formula; symmetry; functional; formation enthalpy [eV/atom]
CaCoAuSi2; I-4m2; r²SCAN; -0.48